Simulation summary

Formula & System & Theory & Remark & Result \\
\hline
ZnEt2 adsorbed on bare MgO(100) & non-dissociative adsorption, θ = 0.71 nm⁻² & r2SCAN+rVV10 & - & substrate deformation energy E_def,sub 0.12 eV; E_def(adsorbate) 0.39 eV; interaction energy of the deformed adsorbate and surface -1.45 eV; dispersion component of the adsorption energy from the nonlocal correlation functional -0.38 eV \\
Cl-loss channel forming WF2Cl⁻ in DEA to gaseous WF2Cl2 & - & r2SCAN-D4//ωB97X-D3(BJ) & not checked against measurements & thermochemical threshold E_th(0 K) 2.68 eV \\
nickel interstitial in amorphous SiO2 & charge q = +1, E_F − E_VBM = E_g/2, mean of the per-cell minimum-energy sites & DD-PBE0 on r2SCAN geometries & not checked against measurements; a learned potential made the glass & solution energy relative to an isolated Ni atom -2.17 eV \\
low-density a-InGaZnO4 model with ρ = 5.24 g·cm⁻³ & O atom (bonded to 1 In and 2 Ga at 1.81 to 2.10 Å), defect-free, melt-quenched sample 7 & HSE06 on r2SCAN geometries & such values missed their lab check; a learned potential made the glass & oxygen-17 quadrupolar coupling C_Q 4.78 MHz \\
amorphous In-Ga-Zn oxide (In:Ga:Zn = 1:3:2) & O atom (neighbours Ga at 1.77 Å (which has 3 O), Ga at 1.86 Å (4 O); 2.76 Å from the defect) at an O vacancy (charge +1; the missing O was bonded to 2 Ga and 1 Zn; nearest metals Ga at 1.9 Å, Zn at 2.0 Å, Ga at 2.2 Å, Ga at 3.7 Å and Zn at 3.9 Å) & r2SCAN & not checked against measurements; a learned potential made the glass; this form is never the stable one in HSE06 & one-third of the trace of the ¹⁷O hyperfine tensor -32.8 MHz; smallest-magnitude principal value of the ¹⁷O hyperfine tensor -22.7 MHz; ¹⁷O hyperfine principal value (intermediate in magnitude) -23.5 MHz; largest-magnitude principal value of the ¹⁷O hyperfine tensor -52.3 MHz \\
MoOCl4/β-Mo2N(001) (clean surface) & non-dissociative adsorption, θ = 0.69 nm⁻² & r2SCAN+rVV10 & this method missed its lab check; the surface is metastable, as it has a lower form & E_ads (negative for stable adsorption) -6.73 eV \\
Ni adatom on free-standing 1L 1H-TaS2 with one top-face S atom exchanged for O & - & RPBE on rev-vdW-DF2 geometries & not checked against measurements & penetration barrier from above, relative to the landing site 1.88 eV; through-layer migration barrier for an atom landing on the lower face, relative to its landing site 2.39 eV \\
CO2(ads) → CO(ads) + O(ads) on Ir(111) at an O precoverage of 5.8 nm⁻² & A = 1.03 nm² & optB88-vdW//rev-vdW-DF2 & not checked against measurements & ΔE_r (each adsorbed species calculated separately) -0.18 eV \\